DFT results

In experiments on PdTe2 (Cd(OH)2 (C6) type, P-3m1), the density is 8.33 g/cm³ (single crystal, pycnometry). Within r2SCAN, palladium ditelluride (space group Pa-3) is found to have a density of 8.100 g/cm³, a mean nearest-neighbor separation of 2.761 Å, a lattice constant a of 6.668 Å and an average distance from the Te site to its 4 nearest neighbors of 2.803 Å. Within r2SCAN, AlP3N4 (space group Imm2) (remark: doubtful: it includes the strain energy of another functional's geometry) is found to have an E_form of 0.0 eV/atom.